Simulation summary

Crystal, Space group, System, Functional, Remark, Result, experimental value
tetragonal HfNi₄Zn₂Ge, #123, -, PBEsol, -, incompressibility 172 GPa, -
rhombohedral KNbO3, R3m, -2% biaxial strain in the (10-10) plane, B3PW91, -, theoretical Eg (direct) 4.229 eV, -
cubic Mg₂NiCu, #225, -, r²SCAN, -, E_f -0.06 eV atom⁻¹, -
tetragonal Ru₄Pd₄Ni, #139, +1% uniaxial strain along [001], LDA, -, average DOS within approximately ±0.2 eV of the Fermi level 1.480 states/eV per atom, -
tetragonal BaIn₆Sn₂, #123, -, r²SCAN, -, E_f -0.18 eV atom⁻¹, -
tetragonal Ti₂MnFeIr₂Al₂, #115, -, PET-OMat-S (machine-learned potential), -, E_f -0.76 eV atom⁻¹, -
tetragonal NbMo₈, #139, -, HSE06, doubtful: it includes the strain energy of another functional's geometry, E_f -0.04 eV atom⁻¹, -
rhombohedral MgLa₂HfO₆, #146, -, HSE06+BSE, doubtful, exciton binding energy (lowest direct state) 0.675 eV; excitation energy of the lowest-lying bright excitonic state 5.831 eV; onset energy of strong light absorption (abs. coeff. 10/μm) 5.766 eV; reflectance (589 nm) 12.96 %; n(589 nm) 2.125, -
orthorhombic Bi2Se3, Pnma, -0.75% uniaxial strain along [010], r2SCAN0, -, theoretical energy band gap 2.37 eV, "unstrained Bi2Se3 (tetradymite, R-3m): band gap = 0.27 eV (298 K)"
tetragonal Sc₅Ag₄Zn, #123, -, HSEsol, -, mean atomic volume 19.3 Å^3/atom, -
monoclinic Ta₂Mo₄C₃, #12, -2.4% biaxial strain in the (001) plane, BEEF-vdW, -, average DOS within approximately ±0.2 eV of the Fermi level 0.421 states/eV per atom, -
cubic Rb₂LiAsF₆, #225, "-3.6% uniaxial strain along [001], other dimensions held", HSE06, -, theoretical Eg (direct) 6.320 eV; reciprocal of the direction-averaged inverse hole effective mass 2.252 m_0; E_strained − E_unstrained 3.627 meV per atom; uniaxial stress (tension positive) -2.368 GPa, -
triclinic C₁₀H₈Br₂F₂Sb₂Pt, #2, -, HSE06, doubtful: it includes the strain energy of another functional's geometry, E_f -0.01 eV atom⁻¹, -
trigonal KHgTlCl₆, #149, -, r²SCAN, -, G_VRH 4.76 GPa; Hill-averaged Young's modulus 13.07 GPa; elastic tensor component C11 34.25 GPa; elastic tensor component C12 22.27 GPa; elastic tensor component C13 11.93 GPa, -
orthorhombic SrPbO₃ (strontium plumbate), #74, -, PBEsol, doubtful, reciprocal of the direction-averaged inverse hole effective mass 0.762 m_0, -
alpha-UH₂O₄, -, +3% biaxial strain in the (100) plane, HSE06, -, average electron effective mass 4.22 m_0, -
cubic BaSnF₆ (barium hexafluorostannate), #225, -1.6% biaxial strain in the (111) plane, r²SCAN, -, theoretical energy band gap 6.77 eV, -
orthorhombic WTiIr₂O₈, #35, -, PET-OMat-S (machine-learned potential), -, incompressibility 232 GPa, -
CdI₂ (cadmium(II) iodide), -, nanosheet, LDA, -, E_vac − E_CBM 4.04 eV, -
VFe6Ni7, P4/mmm, -, r²SCAN, -, average DOS within approximately ±0.4 eV of the Fermi level 0.621 states/eV per atom; electron spin polarization in an energy window around EF -39.82 %; largest local magnetic moment (spin contribution) 2.854 Bohr magnetons, -
monoclinic Rh₂Pt₅, #12, +2% uniaxial strain along [100], LDA (VWN), -, average DOS within approximately ±0.2 eV of the Fermi level 1.871 states/eV per atom, -
orthorhombic TiIr, #51, -, rVV10, -, E_f -0.86 eV atom⁻¹, -
NbWAu8, P4/m, on the lattice of NbWPd8, r²SCAN, -, average DOS within approximately ±0.2 eV of the Fermi level 0.889 states/eV per atom, -
trigonal Pb₄CGe₃, #156, -, PBEsol, without LO-TO splitting, maximum zone-center phonon frequency (no LO-TO splitting) 469 cm-1, -
rhombohedral Rb₂KCu₃Bi₂, #166, -, PBEsol, -, mean atomic volume 30.4 Å^3/atom, -
monoclinic AlBPSb, #6, -3% biaxial strain in the (001) plane, r²SCAN, -, first-shell B bond distance (max.) 2.294 Å; strain perpendicular to the (001) plane 2.251 %, -
Mg2Hg2SSe3, R3m, -, PET-MAD-S 1.6 (machine-learned potential), -, G_VRH 15.83 GPa; Hill-averaged Young's modulus 42.91 GPa; elastic tensor component C11 74.21 GPa; elastic tensor component C12 38.40 GPa; elastic tensor component C13 33.96 GPa; elastic tensor component C33 83.01 GPa, -
BaO6Br2, C2/c, -, PBEsol, doubtful, reciprocal of the direction-averaged inverse hole effective mass 3.154 m_0, -
tetragonal Zr₈C₄O, #115, +0.5% biaxial strain in the (001) plane, SevenNet-0 (machine-learned potential), -, E_strained − E_unstrained 0.757 meV per atom; mean in-plane stress (negative in compression) 1.540 GPa, -
orthorhombic Ni₃Se₂ (trinickel diselenide), #63, on the lattice of Ni3Te2, AM05, -, average DOS within approximately ±0.2 eV of the Fermi level 1.204 states/eV per atom, -
In7Te, Fm-3m, +0.75% uniaxial strain along [110], HSE06, "doubtful: the k-mesh, or the interpolation on it, may be too coarse", average DOS within approximately ±0.2 eV of the Fermi level 0.393 states/eV per atom; E_strained − E_unstrained -0.083 meV per atom; uniaxial stress (tension positive) -0.059 GPa, -
hexagonal Cu₃BiO₄, #194, -, r2SCAN+D3(BJ), doubtful, electron spin polarization in an energy window around EF -72.69 %, -